r²SCAN run on hexagonal NbSi2 (P6_222, no. 180), nickel substitutional on silicon, rich limits from the elemental reference phases or the onset of spontaneous vacancy formation, neglecting secondary compound phases (remark: not checked against measurements) finished: solution energy (Nb-rich, Ni from bulk Ni) = 0.19 eV, solution energy (Si-rich, Ni from bulk Ni) = 1.00 eV
PBEsol on r²SCAN geometries run on TiSi (Pnma), Mg on Si's site, rich limits set by the pure elements or spontaneous vacancies, ignoring other compounds (remark: not checked against measurements) finished: solution energy (Ti-rich, Mg from bulk Mg) = 1.13 eV, solution energy (Si-rich, Mg from bulk Mg) = 2.84 eV
RPBE on r²SCAN geometries run on hexagonal VN (P-6m2, no. 187), chromium substitutional on vanadium, rich limits from the elemental reference phases or the onset of spontaneous vacancy formation, neglecting secondary compound phases (remark: not checked against measurements) finished: solution energy (V-rich, Cr from bulk Cr) = 1.03 eV, solution energy (N-rich, Cr from bulk Cr) = -0.92 eV
optB86b-vdW on r²SCAN geometries run on cubic Mo3Si (Pm-3n, no. 223), vanadium substitutional on silicon (remark: not checked against measurements) finished: solution energy (against bulk V and bulk Si) = 1.44 eV
HSE06 on r²SCAN geometries run on single Ir interstitial in bond-switching amorphous SiO2 of ordinary density, charge state +3, EF at midgap, averaged over the lowest-energy site of each cell (remark: not checked against measurements; the glass is a bond-switching model) finished: solution energy (against a free Ir atom) = 4.34 eV
HSE06 on r²SCAN geometries run on an extra Rh atom in amorphous Si4O5N2, charge 0, mean over cells' lowest sites (remark: not checked against measurements; a learned potential made the glass) finished: solution energy (against a free Rh atom) = -2.98 eV
r²SCAN run on hexagonal HfB2 (P6/mmm, no. 191), calcium substitutional on hafnium, rich limits from the elemental reference phases or the onset of spontaneous vacancy formation, neglecting secondary compound phases (remark: not checked against measurements; may not be converged with the cell's size) finished: solution energy (Hf-rich, Ca from bulk Ca) = 2.50 eV, solution energy (B-rich, Ca from bulk Ca) = -0.71 eV
RPBE on r²SCAN geometries run on cubic NiSi2 (Fm-3m, no. 225), iridium in an interstitial position (remark: not checked against measurements; it pushes an atom of Ni off its site) finished: solution energy (against bulk Ir) = 0.10 eV
PBEsol on r²SCAN geometries run on cubic Mo3Al (Pm-3n, no. 223), vanadium substitutional on molybdenum, rich limits from the elemental reference phases or the onset of spontaneous vacancy formation, neglecting secondary compound phases (remark: not checked against measurements) finished: solution energy (Mo-rich, V from bulk V) = -0.14 eV, solution energy (Al-rich, V from bulk V) = -0.46 eV
RPBE on r²SCAN geometries run on trigonal Ta2N (P-31m, no. 162), molybdenum in an interstitial position (remark: not checked against measurements) finished: solution energy (against bulk Mo) = 6.99 eV
PBE0-D3(BJ) on r²SCAN+rVV10 geometries run on a-As2Se3, one Ar atom, most favorable site in one cell, center to nearest glass atom 2.79 Å before insertion, shortest contact after insertion 3.57 Å for Ar–Se (remark: not checked against measurements; a learned potential made the glass) finished: solution energy (from the free gas, negative if bound) = -0.18 eV
RPBE on r²SCAN geometries run on cubic RhAl (Pm-3m, no. 221), osmium substitutional on rhodium (remark: not checked against measurements) finished: solution energy (against bulk Os and bulk Rh) = 1.01 eV
RPBE on r²SCAN geometries run on NbN (P-6m2), Rh on N's site, rich limits set by the pure elements or spontaneous vacancies, ignoring other compounds (remark: not checked against measurements) finished: solution energy (Nb-rich, Rh from bulk Rh) = 5.97 eV, solution energy (N-rich, Rh from bulk Rh) = 7.88 eV
RPBE on r²SCAN geometries run on tetragonal WSi2 (I4/mmm, no. 139), calcium substitutional on tungsten (remark: not checked against measurements; may not be converged with the cell's size) finished: solution energy (against bulk Ca and bulk W) = 3.72 eV
r²SCAN run on cubic ScAl (Pm-3m, no. 221), zirconium substitutional on scandium (remark: not checked against measurements) finished: solution energy (against bulk Zr and bulk Sc) = 0.25 eV
r²SCAN run on interstitial Ti in amorphous HfAl2O5, charge state +3, EF at midgap, averaged over the lowest-energy site of each cell (remark: not checked against measurements; a learned potential made the glass; the glass settled further in some cells) finished: solution energy (against bulk Ti) = -2.77 eV, solution energy (against a free Ti atom) = -7.41 eV